Simulation summary

With HSE06 ΔSCF on r2SCAN+rVV10 geometries, we obtain for a surface Hf atom (bonded to 7 O; 1.6 Å below the adsorbate-free surface's top heavy atom) beside intact adsorbed GeCl4 on hydroxylated (1̄11) surface of monoclinic HfO₂ with 2.3 terminal and 2.3 bridging OH groups per nm² (surface concentration Γ = 0.76 nm⁻²) (remark: its lab check passed, but had no case like this; at best metastable, as a reacted form is lower; less sure for a transition metal in a compound) a Hf 4f7/2 core-level shift with respect to the substrate line of 0.26 eV. With RPBE//rev-vdW-DF2, we obtain for conversion of the ring species cyclo[CCH₂CH₂CHCHCHCH₂CH]* to cyclo[CCH₂CH₂CCHCH₂CHCH]* with release of H* onto Ir(100) (remark: not checked against measurements) a Δ_rE for separately adsorbed species of -0.08 eV. Calculations on a Be-on-Ga substitution adjacent to a Mn-on-Ga substitution (Be_Ga–Mn_Ga) in GaN (charge +1, Cs symmetry, local vibrational mode: the highest of 3 found about its light atoms, in a phonon gap) with r²SCAN yield a mode kinetic energy fraction on N at 1.74 Å from the defect Be atom (higher value of 2 such neighbors) of 0.27, a mode kinetic energy fraction on the defect Be of 0.26, a fractional contribution to the kinetic energy of the mode from one nitrogen atom located 1.75 Å from the defect beryllium of 0.12, a mode kinetic energy fraction on N at 1.74 Å from the defect Be atom (lower value of 2 such neighbors) of 0.11 and an angle between the c axis and the displacement of the defect Be atom of 90 deg. With PBEsol on r2SCAN geometries, we obtain for Ni_i in amorphous GeSe (ensemble mean over amorphous models, lowest-energy site in each) (remark: not checked against measurements; a learned potential made the glass; charge or spin leaves the guest in some cells) a double donor level (2+/+) above E_v of 0.15 eV and a donor level (+/0) above E_v of 0.26 eV. Calculations on *SiH(CH₃)₃ → *Si(CH₃)₃ + *H on CH₃*-precovered Mo(110), 7.1 CH₃* nm⁻² (lateral cell area: 1.12 nm²) with optB88-vdW//rev-vdW-DF2 (remark: the same calculation in rev-vdW-DF2 missed its lab check on clean surfaces' barriers) yield an activation barrier relative to the adsorbed reactant of 0.61 eV. With r²SCAN, we obtain for a Zn atom (with a share of the trapped electrons; neighbours O at 1.90 and 2.05 Å; nearest metal Zn at 2.45 Å; 1.75 Å from the defect) at an O vacancy (charge 0; the missing O was bonded to 1 In and 3 Zn; nearest metals Zn at 1.8 Å, Zn at 1.9 Å, In at 2.2 Å, Zn at 2.8 Å and Zn at 3.4 Å) in amorphous indium zinc oxide with an atomic In:Zn ratio of 1:3 (remark: a learned potential made the glass) a gain ΔN_s in sphere-integrated s-state occupation, referenced to the same atom in the defect-free system of 0.11. With r2SCAN+rVV10, we obtain for the band of the bend of SiH bonded to three Si (2 modes per cell) beside the reacting site before the step SbH3(g) → SbH2* + H* (at two bonded surface atoms (bare Si and bare Si)) on H/Si(110) (H-capped everywhere but the reacting site) (A_cell = 1.3 nm²) a harmonic frequency ω of the band's lowest-frequency mode of 615 cm-1 and a highest harmonic frequency in the band of 631 cm-1. With DLPNO-CCSD(T)/CBS//B3LYP-D4 plus ωB97M-V/SMD solvation, we obtain for the reaction of SiF₃(Si(GeH₃)₃) with H₂O₂ in water to give SiF₃(OSi(GeH₃)₃) and H₂O (pure water as a continuum only, non-dissociated solutes at 1 mol/L) (remark: checked against only a few measurements) a change in Gibbs energy on reaction at 25 °C of -513.3 kJ/mol.